SrScZrPt2 intermetallic (I-4m2) by r2SCAN → E_f -0.97 eV/atom
AgCu4(AsO4)3 (C2/c) by r²SCAN+U → average QTAIM atomic volume of Ag 18.1 Å³, average QTAIM atomic volume of Cu 10.4 Å³, average QTAIM atomic volume of As 7.5 Å³, average QTAIM atomic volume of O 13.3 Å³
TiTa2W2Mo4 intermetallic (C2/m) by r2SCAN → average QTAIM atomic volume of Ti 10.1 Å³, average QTAIM atomic volume of Ta 15.3 Å³, average QTAIM atomic volume of W 18.5 Å³, average QTAIM atomic volume of Mo 17.0 Å³
Sr2Mg3Bi4 intermetallic (Cmce) by HSE06 → computed band gap with SOC 0.00 eV
K2Ce2InS6 (potassium cerium indium sulfide) (C2/m) by r²SCAN+rVV10 → magnetisation μ_0M 0.038 T, spin polarization at the Fermi level 100 %
K2AgRhCl6 (potassium silver rhodium chloride) (P-3m1) by r²SCAN+rVV10 → E_f -1.42 eV/atom
TiV3O9 (Cc) by r²SCAN+U → C44 19.7 GPa, C55 41.5 GPa, C66 40.3 GPa, C15 -8.2 GPa, C25 4.9 GPa, C35 10.8 GPa
VWMo4 intermetallic (Cmmm) by r2SCAN → average volume per atom 15.3 Å3/atom
Cs2NaAsS4 (C2/m) by r²SCAN+rVV10 → average volume per atom 31.0 Å3/atom
TiW3P4 (titanium tungsten phosphide) (Pm) by r2SCAN (remark: metallic, and in good metals electrons carry most of the heat) → K/G 1.61, longitudinal speed of sound 5.82 km s⁻¹, transverse sound velocity 3.40 km s⁻¹, average speed of sound 3.77 km s⁻¹, T_D 457 K, κ_L,min 1.2 W/m·K
La2Cu3Si5 (lanthanum copper silicide) (Ibam) by r2SCAN → Fermi-level DOS projected onto La 5d orbitals (per eV per La atom) 0.33, Fermi-level DOS projected onto La 4f orbitals (per eV per La atom) 0.11, Fermi-level DOS projected onto Cu 3d orbitals (per eV per Cu atom) 0.085, Fermi-level DOS projected onto Si 3p orbitals (per eV per Si atom) 0.23
CsSrYCl6 (cesium strontium yttrium chloride) (P312) by r²SCAN+rVV10 → hole effective mass in the ab plane 16 m_e, hole mass parallel to the c-axis 8.5 m_e
Ta5Sb4 (I4/m) by r2SCAN → ε″ (interband, 0.5 eV) 54, ε″ (interband, 0.75 eV) 38, ε″ (interband, 1 eV) 35, ε″ (interband, 1.25 eV) 29, ε″ (interband, 1.5 eV) 27, ε″ (interband, 2 eV) 19
HgP2 (P63/mmc) by r²SCAN+rVV10 shifted to the HSE06 gap → static index of refraction (electronic only) 4.43, electronic dielectric constant 19.6, RI at 589 nm 3.54, optical birefringence (λ → ∞) 0.727, Δn at 589 nm 0.159, direct optical absorption onset E_onset at 1 μm⁻¹ 0.63 eV
K2LiIrH6 (P-3m1) by r2SCAN → electric field gradient V_zz at K 2.65 ×10²¹ V/m², K-site field-gradient asymmetry parameter 0.00, unsigned quadrupole coupling constant (QCC) of K 3.87 MHz, highest NQR transition frequency for K 1.94 MHz, electric field gradient V_zz at Li -0.32 ×10²¹ V/m², Li-site field-gradient asymmetry parameter 0.00
VCoNi14 intermetallic (Amm2) by r2SCAN → n(V 3d) per atom summed over filled states 4.0, band center ε_3d − E_F of occupied V states -2.79 eV, n(Co 3d) per atom summed over filled states 7.8, band center ε_3d − E_F of occupied Co states -2.83 eV, n(Ni 3d) per atom summed over filled states 8.8, band center ε_3d − E_F of occupied Ni states -2.34 eV